First-principles data

We ran HSE06-D3(BJ)//r2SCAN+rVV10 on MoCl5 adsorbed on a full inhibitor layer of butylphosphonic acid (bound by BuPO3H2 + OH* → PC4H10O3* + H2O; 4.5 per nm²), less one molecule per cell, on hydroxylated ZrO2(-111) in the monoclinic phase, with 4.5 bridging OH/nm² (1.33 nm² cell) (remark: not checked against measurements; the reference layer relaxed to a lower form) and found that its molecular ΔE_ads (negative for binding) is -0.83 eV. When HfI4 adsorbed on a full inhibitor layer of ethanol (bound by EtOH → C2H5O* + ½ H2; 6.7 per nm²), less one molecule per cell, on W (110), bare (1.48 nm² cell) is calculated with r2SCAN+rVV10 (remark: not checked against measurements; the reference layer relaxed to a lower form), the molecular ΔE_ads (negative for binding) is -0.56 eV. When HfCl4 adsorbed on a full inhibitor layer of 1,2-ethanedithiol (bound by ethanedithiol + NH2* → C2H5S2* + NH3; 3.4 per nm²), less one molecule per cell, on amorphous Si3N4 surface with 4.3 NH2 nm⁻² and 4.3 NH nm⁻² (1.16 nm² cell) is calculated with ωB97M-V//r2SCAN+rVV10 (remark: not checked against measurements; one patch of a glass that a learned potential made; the reference layer relaxed to a lower form; the slab has a lower form), the molecular ΔE_ads (negative for binding) is -1.48 eV. We ran optB88-vdW//r2SCAN+rVV10 on MoCl5 adsorbed on a full inhibitor layer of (dimethylamino)trimethylsilane (bound by SiMe3(NMe2) → SiC5H14N* + ½ H2; 1.9 per nm²) on Ru (0001), bare (1.57 nm² cell) (remark: not checked against measurements; the inhibitors move aside, over an unknown barrier) and found that its molecular ΔE_ads (negative for binding) is -4.55 eV.